Computed values

When Hf$_{3}$BSe$_{3}$ in No. 11 is calculated with SevenNet-l3i5 (machine-learned potential), the bulk modulus is 80 GPa.

When Sr$_{2}$SCl$_{2}$ in No. 12 is calculated with r2SCAN+D3(BJ), the bulk modulus is 22 GPa.

When ZnPd$_{2}$Mg$_{6}$ in No. 164 is calculated with PBEsol, the bulk modulus is 65 GPa.

We ran SevenNet-l3i5 (machine-learned potential) on perovskite TaKO$_{3}$ and found that its bulk modulus is 185 GPa. As measured, it has a bulk modulus of 235 GPa (cubic perovskite, adiabatic).

We ran HSEsol on Y3Si2 in P4/mbm and found that its bulk modulus is 84 GPa.

When Gd$_{4}$RbCs$_{3}$Se$_{8}$ in No. 166 is calculated with PBEsol, the bulk modulus is 37 GPa.

When Ga$_{2}$Cu$_{3}$Au$_{6}$ in No. 2 is calculated with r²SCAN, the bulk modulus is 129 GPa.

We ran PBEsol on Cr4InAlC2 in P-6m2 and found that its bulk modulus is 190 GPa.

When ZrSr$_{3}$Ba$_{3}$O$_{8}$ in No. 12 is calculated with SOGGA11, the bulk modulus is 67 GPa.

We ran PBEsol on TiSnS3Se in Imm2 and found that its bulk modulus is 39 GPa.

We ran EAM (force field) on Cu$_{8}$Pt$_{6}$CoFe in No. 2 and found that its bulk modulus is 173 GPa.

When Al$_{2}$ZnSiAs$_{4}$ in No. 121 is calculated with PBEsol, the bulk modulus is 74 GPa.

We ran PET-MAD-S 1.6+D3(BJ) (machine-learned potential) on PbCd$_{2}$GeP$_{4}$ in No. 82 and found that its bulk modulus is 66 GPa.

We ran MACE-MPA-0 (machine-learned potential) on Ni$_{3}$W in No. 194 and found that its bulk modulus is 216 GPa.

When CuAuLu$_{2}$ in No. 26 is calculated with r²SCAN, the bulk modulus is 91 GPa.

We ran PBEsol on Pd$_{7}$Fe$_{5}$ in No. 12 and found that its bulk modulus is 194 GPa.

When Hg$_{2}$SiTe$_{4}$ in No. 121 is calculated with PBEsol, the bulk modulus is 26 GPa.

We ran PET-OMAD-S+D3(BJ) (machine-learned potential) on GaMg$_{2}$PN$_{4}$ in No. 31 and found that its bulk modulus is 167 GPa.

When HfAgZn in I4mm is calculated with PET-OMAD-S (machine-learned potential), the bulk modulus is 112 GPa.

When Ra2SH2 in I4/mmm is calculated with r²SCAN, the bulk modulus is 36 GPa.

When Pt3Pd7 in C2/m is calculated with PET-OMat-S (machine-learned potential), the bulk modulus is 187 GPa.

When YAu3Ga2 in C2/m is calculated with MACE-MPA-0 (machine-learned potential), the bulk modulus is 89 GPa.

We ran PBEsol on MgLi2SiSeS3 in Cm and found that its bulk modulus is 44 GPa.

We ran r²SCAN on PbSnPd$_{6}$Mg$_{4}$ in No. 12 and found that its bulk modulus is 112 GPa.